{"compound": "Y5GaAl4", "space_group": "P4/mmm", "system": "(110) surface, 10.1 Å film", "method": "DFT (LDA)", "average DOS within approximately ±0.2 eV of the Fermi level [states/eV per atom]": 0.636}
{"compound": "V7Si(100) surface", "space_group": "I4/mmm", "system": "10.5 Å thick film", "method": "BEEF-vdW", "average DOS within approximately ±0.2 eV of the Fermi level [states/eV per atom]": 1.353}
{"compound": "PdPt2Fe3", "space_group": "P4/mmm", "method": "DFT (PBEsol)", "average DOS within approximately ±0.2 eV of the Fermi level [states/eV per atom]": 0.636, "spin polarization P close to the Fermi level [%]": -43.87, "Voigt–Reuss–Hill shear modulus [GPa]": 105.1, "polycrystalline Young's modulus (Hill) [GPa]": 272.1, "single-crystal elastic constant C11 [GPa]": 418.9, "single-crystal elastic constant C12 [GPa]": 81.80}
{"compound": "GaV4GeC2(11-20) surface", "space_group": "P-6m2", "system": "4.4 Å thick film", "method": "HSE12", "average DOS within approximately ±0.2 eV of the Fermi level [states/eV per atom]": 0.117}
{"compound": "AlRh2Mo(110) surface", "space_group": "P4/mmm", "system": "9.9 Å thick film", "method": "DFT (PBEsol)", "average DOS within approximately ±0.2 eV of the Fermi level [states/eV per atom]": 0.774}
{"compound": "TaHf2S3Te3", "space_group": "Cm", "method": "DFT (LDA)", "average DOS within approximately ±0.2 eV of the Fermi level [states/eV per atom]": 0.421}
{"compound": "La6C2N(010) surface", "space_group": "C2/m", "system": "3.6 Å thick film", "method": "DFT (r2SCAN)", "average DOS within approximately ±0.2 eV of the Fermi level [states/eV per atom]": 1.207}
{"compound": "Al3Ag(110) surface", "space_group": "P4/nmm", "system": "6.1 Å thick film", "method": "hybrid DFT (HSE06)", "average DOS within approximately ±0.2 eV of the Fermi level [states/eV per atom]": 0.351}
{"compound": "BaSnBi2", "system": "(001) film, about 9 Å thick (on the ordered crystal's own axes), with P for the outermost Bi", "method": "rev-vdW-DF2", "remark": "doubtful: the cells may differ in a second way, such as a distortion that only some of them made, so their differences needn't come from the stated change", "average DOS within approximately ±0.2 eV of the Fermi level [states/eV per atom]": 0.609}
{"compound": "WZrGe(001) surface", "space_group": "Pnma", "system": "12.4 Å thick film", "method": "hybrid DFT (HSE06)", "average DOS within approximately ±0.2 eV of the Fermi level [states/eV per atom]": 0.447}
{"compound": "CuMgS2", "space_group": "P3m1", "method": "DFT (PBEsol)", "average DOS within approximately ±0.2 eV of the Fermi level [states/eV per atom]": 0.623, "average Fermi velocity [10⁵ m/s]": 2.984}
{"compound": "GaAu2Mn(110) surface", "space_group": "Fm-3m", "system": "4.5 Å thick film", "method": "hybrid DFT (HSE06)", "average DOS within approximately ±0.2 eV of the Fermi level [states/eV per atom]": 0.279, "largest local magnetic moment (spin contribution) [μB]": 4.583}